First-principles data

At the r²SCAN level, an interstitial chlorine atom (Cl_{i}) in orthorhombic IrSi (iridium monosilicide) in Pnma, #62 (p(Cl2) = 1 bar, compound formation neglected) (remark: not checked against measurements; the small cell strains the interstitial, raising its energy) shows a common logarithm of the equilibrium Cl-to-host atom ratio in solid solution at 100 °C of -70.1, a common logarithm of the equilibrium Cl-to-host atom ratio in solid solution at 400 °C of -41.1 and a common logarithm of the equilibrium Cl-to-host atom ratio in solid solution at 800 °C of -27.5.
According to PBEsol on rescaled r2SCAN geometries, an interstitial chlorine atom (Cl_{i}) in hexagonal HfB2 (hafnium diboride) in P6/mmm, #191 (p(Cl2) = 1 bar, compound formation neglected) (remark: not checked against measurements) has a common logarithm of the equilibrium Cl-to-host atom ratio in solid solution at 100 °C of -166.1, a common logarithm of the equilibrium Cl-to-host atom ratio in solid solution at 400 °C of -94.3 and a common logarithm of the equilibrium Cl-to-host atom ratio in solid solution at 800 °C of -61.0.